{"compound": "SrGeF6 (110) surface", "space_group": "Fm-3m", "system": "film thickness 8.9 Å", "method": "N12", "ionization potential (IP) [eV]": 7.8}
{"compound": "InGaAl3P5 (100) surface", "space_group": "Imm2", "system": "film thickness 7.8 Å", "method": "sX-LDA", "ionization potential (IP) [eV]": 5.9}
{"compound": "alpha-OsP4 (010) surface", "system": "film thickness 4.7 Å", "method": "DFT (r2SCAN)", "ionization potential (IP) [eV]": 5.5}
{"compound": "K2PbSeTe (010) surface", "space_group": "P2_1/m", "system": "film thickness 9.0 Å", "method": "DFT (PBEsol)", "ionization potential (IP) [eV]": 3.9}
{"compound": "BaPdCl4 (010) surface", "space_group": "Pbcn", "system": "film thickness 12.4 Å", "method": "hybrid DFT (HSE06)", "ionization potential (IP) [eV]": 6.9}
{"compound": "PbZrF6 (110) surface", "space_group": "Cmme", "system": "film thickness 6.2 Å", "method": "hybrid DFT (HSE06)", "ionization potential (IP) [eV]": 9.2}
{"compound": "KBiSeTe", "space_group": "R3m", "system": "(11-20) surface, 8.7 Å film", "method": "hybrid DFT (HSE06)", "ionization potential (IP) [eV]": 4.9}
{"compound": "GeBiGaTe4", "space_group": "R3m", "system": "atomically thin sheet, 1-layer", "method": "r2SCAN+rVV10", "remark": "doubtful", "ionization potential (IP) [eV]": 4.9}